DFT results

clean Si(100)-p(2×2) with buckled dimers, reaction HfCl4 → HfCl3* + Cl* (dissociative adsorption), in-plane supercell area 1.18 nm²
functional: HSE06-D3(BJ)//r2SCAN+rVV10
remark: not checked against measurements
E(product) − E(separated reactants): -1.92 eV
reaction energy at the most stable site found, from separated reactants to product: -1.95 eV

silanol-terminated SiO2(101) in the α-cristobalite structure, α_OH = 4.9 OH/nm² (single silanols only), reaction Ta-O-H* + Hf(NMe2)4 → Ta-O-Hf(NMe2)3* + HNMe2 (next cycle's ligand exchange; following O-H* + TaCl5 → O-TaCl4* + HCl and then O-TaCl4* + H2O → O-TaCl3(OH)* + HCl and then O-TaCl3(OH)* + H2O → O-TaCl2(OH)2* + HCl and then O-TaCl2(OH)2* + H2O → O-TaCl(OH)3* + HCl and then O-TaCl(OH)3* + H2O → O-Ta(OH)4* + HCl; the grafted Ta is bonded to one O and one OH of the surface), in-plane supercell area 1.63 nm²
functional: HSE06-D3(BJ)//r2SCAN+rVV10
remark: not checked against measurements
ΔE_rxn from the separated reactants to the separated products: -1.74 eV
reaction energy ΔE, separated reactants → adsorbed products (before desorption): -2.46 eV
desorption energy of the gas-phase product: 0.72 eV

the reaction SiH2I2* → SiH2I* + I* on Si-terminated tetragonal WSi2(112)
functional: r2SCAN+rVV10//rev-vdW-DF2
remark: not checked against measurements
reaction energy at infinite separation of the adsorbed species: -1.54 eV

CCCCC* → CCC* + C2* over the Si-terminated (011) facet of IrSi (b < a < c)
functional: rev-vdW-DF2
remark: not checked against measurements
reaction energy at infinite separation of the adsorbed species: 0.43 eV

amorphous HfO2 film surface with an areal OH density of 6.7/nm², reaction O-H* + Hf(NEtMe)4 → O-Hf(NEtMe)3* + HNEtMe (Hf(NEtMe)4 = tetrakis(ethylmethylamido)hafnium) at a full inhibitor layer of bis(dimethylamino)dimethylsilane (bound by SiMe2(NMe2)2 + H* → SiC4H12N* + C2H7N; 1.7 per nm²), in-plane cell area 1.19 nm²
functional: HSE06-D3(BJ)//r2SCAN+rVV10
remark: not checked against measurements; a surface atom is drawn up, over an unknown barrier; one patch of a glass that a learned potential made
ΔE, separated reactants → adsorbed products: -0.33 eV
ΔE_rxn (separated reactants → separated products): -0.01 eV

elementary step CHC* + * → C2* + H* on CoSi2(111) with Si termination
functional: rev-vdW-DF2
remark: not checked against measurements
reaction energy at infinite separation of the adsorbed species: 0.50 eV

*NH3 → *NH2 + *H on the Hf/N-terminated HfN(100) facet
functional: RPBE//rev-vdW-DF2
remark: not checked against measurements; the program warned about an electronic state
reaction energy at infinite separation of the adsorbed species: -0.46 eV

non-crystalline Si3N4 with 4.3 surface NH2 and 4.3 surface NH per square nanometer, reaction NH2* + HCOOH → O2CH* + NH3, in-plane cell area 1.16 nm²
functional: optB88-vdW//r2SCAN+rVV10
remark: not checked against measurements; its edge-sharing tetrahedra may be unusually reactive; one patch of a glass that a learned potential made; the slab has a lower form
ΔE, separated reactants → adsorbed products: -0.79 eV
ΔE_rxn (separated reactants → separated products): -0.47 eV
overall reaction energy, separated reactants to separated products (annealed surface): -0.61 eV
E_des of the gaseous product: 0.32 eV

amorphous Al2O3, reaction Al-O + HF → Al-F + H-O of one molecule with one Al-O bond, at one 1.68 Å bond picked for a low product, with the attacked Al bonded to 4 O, and the leaving O to 2 Al at an angle of 125° to the bond
functional: r2SCAN on r2SCAN+rVV10 geometries
remark: the same calculation in r2SCAN+rVV10 missed its lab check on reaction energies; a learned potential made the glass; other bonds change too; the search is unsure in glasses with a metal; the molecule falls apart with no barrier; the attacked bond doesn't fully break
reaction energy relative to the gas-phase molecule and the pristine glass (negative = exothermic): -1.38 eV

the reaction CHNH* → HCN* + H* on W(110)
functional: r2SCAN+rVV10//rev-vdW-DF2
remark: not checked against measurements
reaction energy at infinite separation of the adsorbed species: -0.91 eV

elementary step CH3NC(CH2)N* + * → CH2NC(CH2)N* + H* on NiSi2(111) with Si termination
functional: optB88-vdW//rev-vdW-DF2
remark: not checked against measurements
reaction energy at infinite separation of the adsorbed species: 0.56 eV

surface reaction HCO_ads → CH_ads + O_ads on Mo(110) with 10.7 × 10¹⁴ cm⁻² of preadsorbed O, slab cell with a surface area of 1.12 nm²
functional: rev-vdW-DF2
remark: not checked against measurements; the layer has a lower arrangement that the search missed
reaction energy at infinite separation of the adsorbed species: -1.40 eV

the reaction cyclo[CH(O)CHCHCHCHCH]* → cyclo[CCHCH(O)CHCHCH]* + H* on Rh(211)
functional: rev-vdW-DF2
remark: not checked against measurements
reaction energy at infinite separation of the adsorbed species: 0.33 eV

reaction Si2H6* → 2 SiH3* on Si-terminated hexagonal MoSi2(10-11)
functional: r2SCAN+rVV10//rev-vdW-DF2
remark: not checked against measurements
reaction energy at infinite separation of the adsorbed species: -1.61 eV

the reaction Al(Me-amd)(CH3)* → Al(CH3)* + Me-amd* on Ru(10-15), Me-amd: N,N'-dimethylacetamidinate
functional: optB88-vdW//rev-vdW-DF2
remark: this method puts whole depositions too far uphill
reaction energy at infinite separation of the adsorbed species: -0.38 eV

the reaction TiBr4* + AlCl3* → AlBrCl3* + TiBr3* on Al-terminated γ-TiAl(110)
functional: rev-vdW-DF2
remark: this method puts whole depositions too far uphill
reaction energy at infinite separation of the adsorbed species: 0.61 eV

the reaction SiFI* → SiI* + F* on Si/Ti-terminated C54-TiSi2(131) (axes a < b < c)
functional: rev-vdW-DF2
remark: not checked against measurements; the surface itself rearranges
reaction energy at infinite separation of the adsorbed species: 0.07 eV

the reaction Al(dmap)(CH3)* → Al(dmap)* + CH3* on Ni(111), dmap: 1-dimethylamino-2-propoxide
functional: rev-vdW-DF2
remark: this method puts whole depositions too far uphill
reaction energy at infinite separation of the adsorbed species: -0.26 eV

clean Pt(111) surface, reaction MoCp2H2 → MoH2(C5H5)* + C5H5* (MoCp2H2 = bis(cyclopentadienyl)dihydridomolybdenum), in-plane cell area 1.07 nm²
functional: optB88-vdW//r2SCAN+rVV10
remark: not checked against measurements; its electronic state is in doubt; the path was followed in a higher electronic state
ΔE, separated reactants → adsorbed products: -3.11 eV

organosilicate glass (SiCOH) with CH2 as a quarter of its bridges (modelled as Si32C16O48H32), reaction Si-C + H2 → Si-H + H-C of one molecule with one Si-C bond, mean over 3 typical bonds
functional: PBE0-D3(BJ) on r2SCAN+rVV10 geometries
remark: the same calculation in r2SCAN+rVV10 missed its lab check on reaction energies; the glass is a bond-switching model
reaction energy relative to the gas-phase molecule and the pristine glass (negative = exothermic): 0.48 eV

H transfer from adsorbed CH3CH2CHC to the Ni/Si-terminated NiSi(010) surface (unit cell with b < a < c) to give CH3CHCHC* and H*
functional: rev-vdW-DF2
remark: not checked against measurements
reaction energy at infinite separation of the adsorbed species: -0.24 eV

elementary step CH2NH2* + * → CHNH2* + H* on Al3Ta(110) with Al termination
functional: r2SCAN+rVV10//rev-vdW-DF2
remark: not checked against measurements
reaction energy at infinite separation of the adsorbed species: 1.12 eV

low-k organosilicate glass (SiCOH) with a 1:3 CH3:Si ratio (Si30C10O55H30 supercell), reaction Si-CH3 + H2 → Si-H + CH4 of one molecule with one Si-CH3 bond, attack at the Si of one SiO3C1 unit, 1.83 Å bond taken as typical, leaving C attached to 3 H and 1 Si at 109°, 111° and 113° to this bond
functional: rev-vdW-DF2 on r2SCAN+rVV10 geometries
remark: the same calculation in r2SCAN+rVV10 missed its lab check on reaction energies; the glass is a bond-switching model
reaction energy (relative to the gas-phase molecule and pristine glass, by-product in the gas phase, negative if exothermic): 0.00 eV

dissociation of adsorbed CH3C(N)N into adsorbed CH3CN and N on Co(0001)
functional: RPBE//rev-vdW-DF2
remark: not checked against measurements
reaction energy at infinite separation of the adsorbed species: -0.22 eV